- ZnLaMg₂P₃ (P6₃/mmc, no. 194): PET-MAD-S 1.6 (machine-learned potential) atomic volume 23 Å³ per atom
- ScO (P63/mmc): PET-OMat-S (machine-learned potential) atomic volume 11 Å³ per atom
- Ag₂MgGeSe₄ (I4̄, no. 82), -0.8% uniaxial strain along [100]: PET-MAD-S 1.6 (machine-learned potential) atomic volume 26 Å³ per atom
- Cs2KNb3O9 (P3m1): PBEsol atomic volume 14 Å³ per atom